Calculated properties

The (0 1 0) facet of Ga1 Mg1 [Cmcm] (9.8 Å film) was studied in r2SCAN meta-GGA (remark: doubtful), where its DOS near E_F (about ±0.2 eV) equals 0.366 states/eV per atom.
Within WC, BaPd2InAl [P4/nmm] (remark: doubtful) is found to have a DOS near E_F (about ±0.2 eV) of 0.592 states/eV per atom.
Within r²SCAN+SOC, Mg1 Te5 Y4 [I4/m] is found to have a DOS near E_F (about ±0.2 eV) of 0.561 states/eV per atom.
Within BLYP, the (11-20) facet of N2 S1 Sb1 Ti4 [P-6m2] (4.8 Å film) is found to have a DOS near E_F (about ±0.2 eV) of 0.658 states/eV per atom.
The (0 1 0) facet of C6 Nb2 Sc3 Ta1 [C2/m] (4.8 Å film) was studied in r²SCAN+SOC, where its DOS near E_F (about ±0.2 eV) equals 0.480 states/eV per atom.
The (1 0 0) facet of As2 Ni2 U1 [P4/nmm] (8.3 Å film) was studied in BEEF-vdW, where its DOS near E_F (about ±0.2 eV) equals 1.233 states/eV per atom, its spin polarisation of the electronic states near the Fermi level equals 62.26 % and its largest on-site spin moment equals 2.376 μ_B.
ordered Hf0.5Zr0.5Ag [P4mm] was studied in DFT (PBEsol), where its DOS near E_F (about ±0.2 eV) equals 0.538 states/eV per atom and its average Fermi velocity equals 4.791 10⁵ m/s.
C2 Ga2 Mo1 Ta3 [P3m1] was studied in HISS+SOC, where its DOS near E_F (about ±0.2 eV) equals 0.312 states/eV per atom.